Simulation summary

compound	case	functional	remark	result
α-cristobalite SiO2(101) with a single-silanol density of 4.9 nm⁻²	reaction O-InMe2* + H2O2 → O-InMe(OMe)* + H2O (oxidant's insertion; following O-H* + InMe3 → O-InMe2* + CH4; the grafted In is bonded to one O and one OH of the surface), 1.63 nm² cell	transition-state theory on HSE06-D3(BJ)//r2SCAN+rVV10 with a ωB97M-V cluster correction	not checked against measurements; a higher saddle may lie on the way; other bonds change too	log10 of the rate constant of crossing the barrier in s⁻¹ (from the adsorbed state, 300 °C) 0.1; log10 of the rate constant of crossing the barrier in s⁻¹ (from the adsorbed state, 400 °C) 2.1
Si(111), with one OH on each top Si atom	reaction O-H* + HfCl4 → O-HfCl3* + HCl (first ligand exchange), 1.15 nm² cell	transition-state theory on HSE06-D3(BJ)//r2SCAN+rVV10	r2SCAN+rVV10 missed its lab check on barriers	log10 of the rate constant of crossing the barrier in s⁻¹ (from the adsorbed state, 100 °C) 8.9; log10 of the rate constant of crossing the barrier in s⁻¹ (from the adsorbed state, 200 °C) 9.6; log10 of the rate constant of crossing the barrier in s⁻¹ (from the adsorbed state, 300 °C) 10.0; log10 of the rate constant of crossing the barrier in s⁻¹ (from the adsorbed state, 400 °C) 10.3
clean copper (111) surface	reaction AlMe* → Al* + Me* (further dissociation; following AlMe3 → AlMe2* + Me* and then AlMe2* → AlMe* + Me*; the grafted Al is bonded to three Cu of the surface), 0.88 nm² cell	transition-state theory on r2SCAN+rVV10	not checked against measurements	log10 of the rate constant of crossing the barrier in s⁻¹ (100 °C) -9.1; log10 of the rate constant of crossing the barrier in s⁻¹ (200 °C) -4.6; log10 of the rate constant of crossing the barrier in s⁻¹ (300 °C) -1.7; log10 of the rate constant of crossing the barrier in s⁻¹ (400 °C) 0.4
InP(001) in its 2×4 mixed-dimer structure, otherwise bare	reaction AsH2C(CH3)3(g) + Cl* → AsHC(CH3)3* + HCl(g) (exchange with a surface group; the molecule's H atom bonds to the surface group's Cl atom, and the rest of the molecule stays on the surface) at a surface In atom, a neighbouring P bears H, 2.77 nm² cell	transition-state theory on r2SCAN+rVV10	not checked against measurements; a higher saddle may lie on the way; the barrier may be largely the molecule's release from another site; the products lie above the transition state	log10 of the rate constant of crossing the barrier in s⁻¹ (from the adsorbed state, 400 °C) -0.6; log10 of the rate constant of crossing the barrier in s⁻¹ (from the adsorbed state, 550 °C) 1.7; log10 of the rate constant of crossing the barrier in s⁻¹ (from the adsorbed state, 700 °C) 3.4
hydroxylated (-111) surface of monoclinic ZrO2, bearing 4.5 bridging OH groups per square nanometre	reaction O-Zr(C5H5)(NMe2)2* → O-ZrH(C5H5)(NMe2)* + MeN=CH2 (β-hydride elimination; following O-H* + ZrCp(NMe2)3 → O-Zr(C5H5)(NMe2)2* + HNMe2; the grafted Zr is bonded to two O of the surface), 1.33 nm² cell	transition-state theory on HSE06-D3(BJ)//r2SCAN+rVV10	not checked against measurements; a lower path may exist; the saddle may be that of another motion	log10 of the rate constant of crossing the barrier in s⁻¹ (100 °C) -16.3; log10 of the rate constant of crossing the barrier in s⁻¹ (200 °C) -9.9; log10 of the rate constant of crossing the barrier in s⁻¹ (300 °C) -5.8; log10 of the rate constant of crossing the barrier in s⁻¹ (400 °C) -2.9
otherwise H-saturated Ge(001)(2×1)	reaction SiH2CH3* + H* → SiH2* + CH4(g) (elimination from an adsorbed fragment; the group's CH3 leaves with the other site's H) at neighbouring atoms of two dimers in one row (Ge-SiH2CH3 and Ge-H), 2.56 nm² cell	transition-state theory on RPBE//r2SCAN+rVV10	not checked against measurements; a lower path may exist; a spin crossing wasn't calculated; a state with two lone dangling bonds may have a lower, spin-polarized form	log10 of the rate constant of crossing the barrier in s⁻¹ (300 °C) -9.0; log10 of the rate constant of crossing the barrier in s⁻¹ (400 °C) -5.8; log10 of the rate constant of crossing the barrier in s⁻¹ (500 °C) -3.5
hydroxylated anatase TiO2(001), OH_t density = 4.7 nm⁻² (t = terminal)	reaction O-H* + TiCp(OMe)3 → O-Ti(C5H5)(OMe)2* + MeOH (first ligand exchange), 1.28 nm² cell	transition-state theory on HSE06-D3(BJ)//r2SCAN+rVV10	r2SCAN+rVV10 missed its lab check on barriers; a higher saddle may lie on the way; a lower path may exist	log10 of the rate constant of crossing the barrier in s⁻¹ (from the adsorbed state, 100 °C) 7.0; log10 of the rate constant of crossing the barrier in s⁻¹ (from the adsorbed state, 200 °C) 8.3; log10 of the rate constant of crossing the barrier in s⁻¹ (from the adsorbed state, 300 °C) 9.1; log10 of the rate constant of crossing the barrier in s⁻¹ (from the adsorbed state, 400 °C) 9.7
β-Si3N4(0001) terminated with 6.0 NH2 and 6.0 NH groups per nm²	reaction N-H* + SnMe4 → N-SnMe3* + CH4 (first ligand exchange), 1.50 nm² cell	transition-state theory on HSE06-D3(BJ)//r2SCAN+rVV10 with a CCSD(T) cluster correction	r2SCAN+rVV10 missed its lab check on barriers	log10 of the rate constant of crossing the barrier in s⁻¹ (from the adsorbed state, 100 °C) -14.5; log10 of the rate constant of crossing the barrier in s⁻¹ (from the adsorbed state, 200 °C) -9.0; log10 of the rate constant of crossing the barrier in s⁻¹ (from the adsorbed state, 300 °C) -5.5; log10 of the rate constant of crossing the barrier in s⁻¹ (from the adsorbed state, 400 °C) -3.0
bare monoclinic HfO2(-111)	ligand transfer O* + Hacnac → O-H* + acnac* (acnac = 4-iminopent-2-en-2-olate), which hands acnac to a top Hf atom (originally bonded to 6 O), 1.31 nm² cell	transition-state theory on r2SCAN+rVV10	not checked against measurements; the barrier may be largely the molecule's release from another site	log10 of the rate constant of crossing the barrier in s⁻¹ (from the adsorbed state, 150 °C) 9.5; log10 of the rate constant of crossing the barrier in s⁻¹ (from the adsorbed state, 250 °C) 10.1; log10 of the rate constant of crossing the barrier in s⁻¹ (from the adsorbed state, 350 °C) 10.5
otherwise bare InN(11-20)	reaction OH* → O* + H* (decomposition of an adsorbed fragment; the group's H moves to a surface N atom that is three or more bonds from its site, and its O atom bonds to a surface In atom that is two bonds from its site) at two bonded surface atoms (In-OH and N-H), 1.40 nm² cell	transition-state theory on RPBE//r2SCAN+rVV10	r2SCAN+rVV10 missed its lab check on barriers; the reference surface relaxed to a lower form	log10 of the rate constant of crossing the barrier in s⁻¹ (400 °C) 6.8; log10 of the rate constant of crossing the barrier in s⁻¹ (550 °C) 7.8; log10 of the rate constant of crossing the barrier in s⁻¹ (700 °C) 8.5
H-terminated 3C-SiC(001)-(2×1)	reaction Al(CH3)3(g) + H* → Al(CH3)2* + CH4(g) (exchange with a surface group; the two bonds swap partners) at a surface Si atom, 1.52 nm² cell	transition-state theory on ωB97M-V//r2SCAN+rVV10	not checked against measurements	log10 of the rate constant of crossing the barrier in s⁻¹ (from the adsorbed state, 1100 °C) 6.9; log10 of the rate constant of crossing the barrier in s⁻¹ (from the adsorbed state, 1350 °C) 7.8; log10 of the rate constant of crossing the barrier in s⁻¹ (from the adsorbed state, 1600 °C) 8.5
H-terminated Si(110)	reaction H* + H* → H2(g) (recombinative desorption) at two top atoms that face each other across a trough (Ge-H and Ge-H), 1.25 nm² cell	transition-state theory on HSE06-D3(BJ)//r2SCAN+rVV10	r2SCAN+rVV10 missed its lab check on barriers	log10 of the rate constant of crossing the barrier in s⁻¹ (400 °C) 0.8; log10 of the rate constant of crossing the barrier in s⁻¹ (600 °C) 4.0; log10 of the rate constant of crossing the barrier in s⁻¹ (800 °C) 6.0; log10 of the rate constant of crossing the barrier in s⁻¹ (1000 °C) 7.4